{"formula": "diamond cubic silicon", "sg": "Fd-3m, No. 227", "case": "Ga_Si center, charge -1", "xc": "r2SCAN", "remark": "such values missed their lab check; one k-point can split like atoms by about 0.3 eV; the frozen core may make Si's shifts 10 to 20% too large", "initial-state contribution to the Si 2p XPS binding-energy shift from the pristine crystal, averaged over 4 atoms 2.4 Å from the defect centre [eV]": -0.69, "initial-state contribution to the Si 2p XPS binding-energy shift from the pristine crystal, averaged over 12 atoms 3.9 Å from the defect centre [eV]": -0.33}